First-principles data

According to scalar-relativistic PBE0, the Kr–Tl pair (neutral atoms, isolated) (head-on approach along the lowest potential curve found, at the stated c.m. energy) (remark: not checked against measurements) has a r_min at 300 eV of 0.969 Å, a r_min at 1000 eV of 0.718 Å and a r_min at 3000 eV of 0.522 Å.
At the scalar-relativistic ωB97M-V level, the B–Sr pair (neutral atoms, isolated) (head-on approach along the lowest potential curve found, at the stated c.m. energy) (remark: not checked against measurements) shows a r_min at 1000 eV of 0.372 Å and a r_min at 3000 eV of 0.2243 Å.
At the scalar-relativistic LDA level, the Ga–Xe pair (neutral atoms, isolated) (head-on approach along the lowest potential curve found, at the stated c.m. energy) (remark: not checked against measurements) shows a r_min at 1 eV of 2.355 Å, a r_min at 3 eV of 2.095 Å, a r_min at 10 eV of 1.770 Å, a r_min at 30 eV of 1.467 Å, a r_min at 100 eV of 1.147 Å and a r_min at 300 eV of 0.897 Å.
According to scalar-relativistic LDA, the S–Hf pair (neutral atoms, isolated) (head-on approach along the lowest potential curve found, at the stated c.m. energy) (remark: not checked against measurements) has a r_min at 1000 eV of 0.574 Å and a r_min at 3000 eV of 0.4059 Å.